Simulation summary

lithium yttrium protactinium selenide Li4Y3PaSe8 (space group R-3m, no. 166); DFT (r2SCAN); theoretical electronic band gap Eg with SOC included: 0.00 eV
Sb3SeS3 (space group P-1, no. 2); hybrid DFT (HSE06); theoretical electronic band gap Eg with SOC included: 0.00 eV
BiScS2 (space group P2/c); hybrid DFT (HSE06); theoretical electronic band gap Eg with SOC included: 0.00 eV
IrPt2Zn6 intermetallic (space group C2/m, no. 12); DFT (r2SCAN); theoretical electronic band gap Eg with SOC included: 0.00 eV
calcium yttrium telluride Ca3Y4Te8 (space group C2/m, no. 12); hybrid DFT (HSE06); theoretical electronic band gap Eg with SOC included: 0.00 eV
Ba2Au4Sn3Bi intermetallic (space group P-4m2, no. 115); DFT (r2SCAN); theoretical electronic band gap Eg with SOC included: 0.00 eV
Ni3Pt13 intermetallic (space group Amm2, no. 38); DFT (r2SCAN); theoretical electronic band gap Eg with SOC included: 0.00 eV
scandium bismuth antimonide Sc3Bi2Sb (space group Immm, no. 71); hybrid DFT (HSE06); theoretical electronic band gap Eg with SOC included: 0.00 eV
TaVW4Mo2 intermetallic (space group P-4m2, no. 115); DFT (r2SCAN); theoretical electronic band gap Eg with SOC included: 0.00 eV
silver manganese telluride AgMnTe2 (space group R-3m, no. 166); DFT (r2SCAN); theoretical electronic band gap Eg with SOC included: 0.00 eV
lithium uranium tantalum nitride Li2UTa3N6 (space group C2/m, no. 12); DFT (r2SCAN); theoretical electronic band gap Eg with SOC included: 0.00 eV
zirconium tantalum sulfide ZrTaS4 (space group P2/m, no. 10); r2SCAN+rVV10; theoretical electronic band gap Eg with SOC included: 0.00 eV
Yb2Ag7 intermetallic (space group Cmcm, no. 63); DFT (r2SCAN); theoretical electronic band gap Eg with SOC included: 0.00 eV
Ba2RhPdSn4 (space group Amm2); DFT (r2SCAN); theoretical electronic band gap Eg with SOC included: 0.00 eV
GeTaS3 (space group Pnma, no. 62); hybrid DFT (HSE06); theoretical electronic band gap Eg with SOC included: 0.00 eV
LaY2Mg3Pt3 intermetallic (space group Amm2, no. 38); DFT (r2SCAN); theoretical electronic band gap Eg with SOC included: 0.00 eV
Pd2Au2Al (space group I4/mmm); DFT (r2SCAN); theoretical electronic band gap Eg with SOC included: 0.00 eV
IrPdSb (space group P4/nmm); hybrid DFT (HSE06); theoretical electronic band gap Eg with SOC included: 0.00 eV
Ni5Pt4 intermetallic (space group I4/mmm, no. 139); DFT (r2SCAN); theoretical electronic band gap Eg with SOC included: 0.00 eV
Hf5ZrAl3 (space group P63/mcm); DFT (r2SCAN); theoretical electronic band gap Eg with SOC included: 0.00 eV
LaMg3Ir2 (space group C2/m); DFT (r2SCAN); theoretical electronic band gap Eg with SOC included: 0.00 eV
SrMg3Ir (space group P4/nmm); DFT (r2SCAN); theoretical electronic band gap Eg with SOC included: 0.00 eV
YScCTe (space group P6_3mc, no. 186); hybrid DFT (HSE06); theoretical electronic band gap Eg with SOC included: 0.00 eV
scandium platinum silicide Sc2Pt2Si (space group C2/c, no. 15); DFT (r2SCAN); theoretical electronic band gap Eg with SOC included: 0.00 eV
Y4AgAu2 intermetallic (space group R-3m, no. 166); DFT (r2SCAN); theoretical electronic band gap Eg with SOC included: 0.00 eV
YNi2IrB (space group P4/mmm); DFT (r2SCAN); theoretical electronic band gap Eg with SOC included: 0.00 eV
titanium tin carbide Ti6Sn2C (space group P-3m1, no. 164); DFT (r2SCAN); theoretical electronic band gap Eg with SOC included: 0.00 eV
Pd6PtAl intermetallic (space group P4/mmm, no. 123); DFT (r2SCAN); theoretical electronic band gap Eg with SOC included: 0.00 eV
CuTe2Se2 (space group C2/c, no. 15); hybrid DFT (HSE06); theoretical electronic band gap Eg with SOC included: 0.00 eV
barium tantalum oxide Ba3Ta2O7 (space group I4/mmm, no. 139); hybrid DFT (HSE06); theoretical electronic band gap Eg with SOC included: 0.00 eV
barium palladium bismuth phosphide BaPd4BiP2 (space group P4/mmm, no. 123); DFT (r2SCAN); theoretical electronic band gap Eg with SOC included: 0.00 eV
potassium lead iridium oxide KPb2IrO6 (space group Pnnm, no. 58); DFT (r2SCAN); theoretical electronic band gap Eg with SOC included: 0.00 eV